First-principles data

clean (110) facet of Mo, MoO2Br2 adsorbed on a full inhibitor layer of acetic acid (bound by AcOH → C2H3O* + O* + ½ H2; 3.9 per nm²), 1.54 nm² surface unit cell | optB88-vdW//r²SCAN+rVV10 (remark: not checked against measurements) | molecular E_ads, negative for exothermic adsorption: -1.91 eV
gaseous FeCpEt(CO)⁺, doublet, cation of: carbonyl(cyclopentadienyl)(ethyl)iron | ωB97M-V//ωB97X-D3(BJ) | electronic energy of the S = 3/2 state relative to the S = 1/2 state: 0.45 eV
low-cristobalite SiO₂(101) with 4.9 single silanol groups per square nanometre, reaction O-WF5* + H2O2 → O-WF4(OOH)* + HF (co-reactant's ligand exchange; following O-H* + WF6 → O-WF5* + HF; the grafted W is bonded to one O of the surface), surface cell area 1.63 nm² | RPBE//r²SCAN+rVV10 (remark: r2SCAN+rVV10 missed its lab check on barriers; a lower path may exist) | barrier height referenced to the adsorbed state: 1.33 eV | transition-state energy relative to the separated reactants: 1.00 eV | backward barrier from the adsorbed products: 0.08 eV | max(E_j − E_i) over all states i and later states j of the reaction path, including the desorbed state: 1.33 eV
bare CoSi2(111), ending in a Si-Co-Si trilayer, C atom (bonded to O and 2 C) of intact adsorbed acetylacetone (enol), coverage 0.91 per nm² | PBEsol ΔSCF on r²SCAN+rVV10 geometries (remark: its lab check passed, but had no case like this) | binding energy of the C 1s photoemission line (zero at the Fermi level, calibrated using one measured line): 285.80 eV
reactant complex of the gas-phase ligand exchange MoHCp(CO)3 + AlH3 → MoH2(CO)3 + AlH2Cp, spin multiplicity 1 | ωB97M-V//ωB97X-D3(BJ) (remark: not checked against measurements) | 298 K enthalpy referenced to the isolated reactants: -47.9 kJ/mol
hydroxylated monoclinic ZrO2(-111), with 4.5 bridging OH per nm², H2 adsorbed on a full inhibitor layer of butanethiol (bound by BuSH + OH* → C4H9S* + H2O; 3.0 per nm²), 1.33 nm² cell | rev-vdW-DF2//r²SCAN+rVV10 (remark: r2SCAN+rVV10 missed its lab check on layers' densities and losses; the reference surface relaxed to a lower form) | molecular E_ads, negative for exothermic adsorption: -0.06 eV
W_4/ML-MoSe₂ (ML = monolayer), before reaction with the surface | rev-vdW-DF2 (remark: the same calculation in r2SCAN+rVV10 missed its lab check; rests on an intact structure that is metastable against reacting with the surface) | energy of the heaped or upright form less the flat-lying form: -1.06 eV
V_OH defect (one H inside an O vacancy) in a-In-Ga-Zn-O with In:Ga:Zn = 5:1:6, defect charge 0, H bridging two Zn at 1.60 and 1.69 Å, H to nearest O 2.27 Å | r²SCAN (remark: a learned potential made the glass) | Q_B(H): -0.43 e
orthorhombic PtLa (space group Cmcm), J ∥ [001] on (100), single crystal, Fuchs-Sondheimer-type diffuse surfaces with p = 0 | r²SCAN + a Boltzmann size-effect model (remark: not checked against measurements; its bulk resistivity comes from a calculation that missed its lab check) | ρ_film (5 nm, 295 K): 19.7 uOhm cm | ρ_film (10 nm, 295 K): 17.0 uOhm cm | ρ_film (20 nm, 295 K): 15.6 uOhm cm
theta-alumina, Li hopping between interstitial positions, path: the lowest for long-range travel along one line, charge +1 | r²SCAN (remark: not checked against measurements) | barrier height for migration: 0.39 eV | volume of migration, defined as +∂E_m/∂p: 0.8 Å^3 | slope of migration energy vs. tensile biaxial strain in the (001) plane: -32 meV/% | strain derivative of the migration barrier for uniaxial stress along [100] (tensile strain positive): -21 meV/%
ZB GaN containing 4.17% antimony (cation basis), zero external stress, random alloy modelled by one Ga₄₆Sb₂N₄₈ SQS | r²SCAN (remark: not checked against measurements) | energy referenced to the wurtzite polymorph: 19.5 meV per formula unit
aluminum nitride (AlN), substitutional W impurity at the Al site | r²SCAN | nearest-neighbour W–N distance, charge state +1: 1.99 angstrom | off-center displacement of W (charge state +1): 0.19 angstrom | nearest-neighbour W–N distance, charge state -1: 2.06 angstrom | off-center displacement of W (charge state -1): 0.53 angstrom | nearest-neighbour W–N distance, charge state -2: 2.11 angstrom | off-center displacement of W (charge state -2): 0.26 angstrom